BaZn2Al5 [No. 71], (100) face, 4.2-Å-thick slab by r²SCAN → surface energy σ 0.7 J m-2
TiNbGaAl [No. 47] by HSE → density of electronic states g(E) within roughly 0.4 eV on either side of the Fermi level 0.416 states/eV per atom
In3Se [No. 166], (11-20) face, 5.9-Å-thick slab by HSE (remark: doubtful) → workfunction 3.9 eV
Ta6Al7, (10-11)-cut slab, ~13 Å thick, outermost Al replaced by Ga by HISS → theoretical band gap 0.0 eV